First-principles data

Q: What does r²SCAN give for B2 MgHg?
A: The density is 9.09 g/cm³, the energy above competing phases is -28 meV/atom, the cohesive energy is 1.31 eV/atom and the states at Fermi level is 0.31 per eV per atom.

Task: estimate the r²SCAN result for Cd1 O3 Zn2 (Cmc2_1).
Answer: volume 13.1 Å³/atom